{"formula": "a-InGaZnO4 model prepared by cooling at 270 K/ps", "case": "O atom (bonded to 1 In and 3 Zn; 3.68 Å from the defect) at interstitial H (charge +1; as a hydroxyl; nearest metals In at 2.7 Å, Zn at 2.8 Å, In at 2.8 Å, In at 3.1 Å and In at 3.1 Å)", "xc": "LAK on r2SCAN geometries", "remark": "such values missed their lab check; a learned potential made the glass; includes a lasting rearrangement of the glass", "¹⁷O NMR quadrupolar coupling parameter C_Q [MHz]": 1.18}